First-principles data

oxygen adsorbed on a Rh bilayer on Ru(0001) by r²SCAN (VASP) -> O adsorption energy at 1/4 ML coverage -2.32 eV, oxygen adsorption energy for the coverage step from 1/4 to 1/2 ML -1.81 eV, E_ads(O) from 1/2 to 1 ML -0.796 eV, ΔΦ at 1/4 ML 0.35 eV, O–surface stretching frequency at 1/4 ML 503 cm⁻¹
a (10-11) grain boundary in Ru with C in hole 2 and S for its roomy atom by PET-MAD (a learned potential) -> segregation energy normalized by the number of defects 0.0328 eV, grain-boundary energy γ_GB 0.478 J m⁻², excess volume ΔV/A 1.68 Å
atomic oxygen on the Mo monolayer supported on Re(0001) by RPA (VASP) -> O adsorption energy at 1/4 ML coverage -3.94 eV
Sb for Ge in the film (site 20, with 7 Ti, 1 Ge and 1 Si as neighbours) at a contact of amorphous Ti0.50(Si,Ge)0.50 on Si0.5Ge0.5, wide sample 6 by PET-MAD (a learned potential, unrelaxed) -> segregation energy ΔE_seg vs. bulk -0.223 eV
As for Si in plane 4 (site 4, with 4 Si as neighbours) at a contact of amorphous Ti0.50Si0.50 on Si, sample 9 by r²SCAN (VASP, relaxed) -> segregation energy ΔE_seg vs. bulk -0.0448 eV, electron SBH shift -0.323 eV, added volume ΔV from the dopant 4.44 Å3
B hop along Si(II)-N-Sn (N on the O site, Sn on the Si(IV) site, SiO2/Si(001) interface, model B, across site 32, θ(Si-O-Si) = 168°, strain ε = +7.5%) by PET-MAD (a learned potential) -> reaction energy of the hop -0.511 eV, diffusion barrier 0.91 eV
(11-21) grain boundary in Ru with interstitial C at site 2 by LDA (SIESTA, unrelaxed, minimal basis) -> area-specific resistance (ASR) 0.385 fΩ m²
Ru (21-30) GB with O interstitials at sites 1 and 2 by PET-MAD (a learned potential, grain ang: 16, relaxed ang: 12) -> segregation energy normalized by the number of defects -1.63 eV, grain-boundary energy γ_GB -0.213 J m⁻², excess volume ΔV/A 0.508 Å
Mo Σ5(100) twist boundary (model 2) by r²SCAN (VASP, on a learned potential's structure, cutoff ev: 450, mesh ang: 32, semicore: True) -> grain-boundary energy γ_GB 2.59 J m⁻²
In-for-Si substitution at plane 3, site 4 (4-fold coordinated by Si) in a-Ti0.50Si0.50-on-Si contact sample 3 by r²SCAN (VASP, relaxed, spin orbit: False) -> segregation energy ΔE_seg vs. bulk -1.09 eV, electron SBH shift 0.432 eV, added volume ΔV from the dopant 10.5 Å3
amorphous Ti0.50(Si,Ge)0.50 contact to Si0.5Ge0.5 with S replacing Ge in the film (wide sample 4, site 15, neighbouring atoms 5 Ti, 2 Ge and 2 Si) by PET-MAD (a learned potential, unrelaxed) -> segregation energy ΔE_seg vs. bulk -1.79 eV
substitutional antimony impurity at the amorphous-Ti0.62Si0.38-on-Si contact (sample 2, atomic plane 1, Si site 3, first shell of 4 Ti and 3 Si) by r²SCAN (VASP, relaxed, force limit: 0.01, spin orbit: False) -> segregation energy ΔE_seg vs. bulk -0.546 eV, electron SBH shift -0.197 eV, added volume ΔV from the dopant 7.49 Å3
GB in Ru with boundary plane (11-23) by LDA (VASP, on a learned potential's structure) -> grain-boundary energy γ_GB 2.10 J m⁻²
oxygen on -3%-strained Re_ML/W(110) by the mean of r²SCAN and BEEF-vdW -> O adsorption energy at 1/4 ML coverage -3.25 eV, oxygen adsorption energy for the coverage step from 1/4 to 1/2 ML -3.09 eV, E_ads(O) from 1/2 to 1 ML -2.47 eV, ΔΦ at 1/4 ML 0.15 eV, O–surface stretching frequency at 1/4 ML 526 cm⁻¹, energy to exchange the top two layers with adsorbed oxygen -0.11 eV atom⁻¹
N hop via O–Si⁴⁺–O in a-SiO2 (model A, site 143, θ(Si–O–Si) = 174°, 130°, strain ε = +8.0%) by PET-MAD (a learned potential) -> formation energy referenced to the atom in crystalline Si 4.44 eV, reaction energy of the hop -1.50 eV
the insertion of AlCl into H3Sn-Cl by CCSD(T) at the basis limit -> E_bind of the complex 20.92 kJ/mol, energy barrier of the insertion reaction 20.13 kJ/mol, ΔE_r -174.33 kJ/mol
Σ3(111) GB of Cu with C_i at site 1 and O_Cu at the loose site (2× cell) by PET-MAD (a learned potential) -> segregation energy normalized by the number of defects -0.628 eV, grain-boundary energy γ_GB -1.79 J m⁻², excess volume ΔV/A 1.42 Å
Σ11(113) grain boundary in copper with oxygen occupying interstitial position 1 by PET-MAD (a learned potential, grain ang: 20, relaxed ang: 14) -> segregation energy normalized by the number of defects -0.486 eV, grain-boundary energy γ_GB -0.389 J m⁻², excess volume ΔV/A 0.657 Å
Cu Σ11(113) grain boundary with C substituted at the tight site by PET-MAD (a learned potential) -> segregation energy normalized by the number of defects 0.157 eV, excess volume ΔV/A 0.753 Å
O on Pt(111) under -0.5% strain by r²SCAN (VASP) -> O adsorption energy at 1/4 ML coverage -1.28 eV, oxygen adsorption energy for the coverage step from 1/4 to 1/2 ML -0.613 eV, ΔΦ at 1/4 ML 0.15 eV, O–surface stretching frequency at 1/4 ML 479 cm⁻¹
oxidative addition of the H3Sn–Br bond to AlCl by MP2 (Psi4) -> E_bind of the complex 20.39 kJ/mol, energy barrier of the insertion reaction 26.56 kJ/mol, ΔE_r -168.26 kJ/mol
B-for-Si substitution at plane 4, site 1 (4-fold coordinated by Si) in a-Co0.50Si0.50-on-Si contact sample 3 by r2SCAN meta-GGA -> added volume ΔV from the dopant -10.4 Å3, residual ΔE after dopant removal -0.021 eV, abs(ΔV) remaining after removal of the dopant 0.81 Å3
Σ5(310) grain boundary in Co, second form, with H in hole 1 and Si in hole 2 and Si in hole 3 by PET-OMATPES (a learned potential) -> segregation energy normalized by the number of defects -0.526 eV, grain-boundary energy γ_GB 0.478 J m⁻², excess volume ΔV/A 1.42 Å
the insertion of AlF into H3Si-F by CCSD(T) at the basis limit -> E_bind of the complex 12.02 kJ/mol, energy barrier of the insertion reaction 73.31 kJ/mol, ΔE_r -115.59 kJ/mol